Calculated properties

Crystal & System & Method & Remark & Result \\
\hline
a-InGaZnO₄ (low density, 5.53 g/cc) & O atom (bonded to 1 In, 1 Ga and 2 Zn at 1.80 to 2.29 Å), no defects, quench #1 & LAK on r2SCAN geometries & such values missed their lab check; a learned potential made the glass; the sign means little, as η is near 1 & quadrupole coupling C_Q of ¹⁷O 2.15 MHz \\
α-gallium mononitride & Arᵢ defect & DFT-r2SCAN & - & distance from the Ar atom to its nearest neighbour, Ga (charge +2) 2.28 Å; distance from the Ar atom to its nearest neighbour, N (charge +1) 2.15 Å; distance from the Ar atom to its nearest neighbour, Ga (charge 0) 2.13 Å \\
isolated slab with 4 metal-atom layers built from bulk ferroelectric Pca21 HfO₂ in the (001) orientation & bulk polarization along c, pristine surfaces, named by the polarization of the unrelaxed slab & HSE06 on r2SCAN+rVV10 geometries & not checked against measurements; the film left that phase as it relaxed, and what it became depends on the search; the k-mesh can miss a band edge & ionisation energy (polarization's positive face) 7.94 eV; ionisation energy (polarization's negative face) 7.94 eV; electron affinity (polarization's positive face) 2.31 eV; electron affinity (polarization's negative face) 2.31 eV; theoretical band gap (counting any surface states) 5.6 eV \\
amorphous SiO₂ surface bearing 4.1 OH groups per nm² & reaction O-H* + Ru(EtCp)2 → O-Ru(EtCp)* + EtCpH (Ru(EtCp)2 = bis(ethylcyclopentadienyl)ruthenium) at a full inhibitor layer of hexamethyldisilazane (bound by SiMe3(NHSiMe3) + H* → SiC3H9* + SiC3H11N; 2.8 per nm²), less one molecule per cell,, 1.45 nm² supercell, gas pressure 10 Pa & transition-state theory on optB88-vdW//r2SCAN+rVV10 & not checked against measurements; one patch of a glass that a learned potential made; the slab has a lower form; with estimated vibrations & log10 of the net rate per site in s⁻¹, ignoring competing reactions (150 °C) -18.7; log10 of the net rate per site in s⁻¹, ignoring competing reactions (250 °C) -15.6; log10 of the net rate per site in s⁻¹, ignoring competing reactions (350 °C) -13.6 \\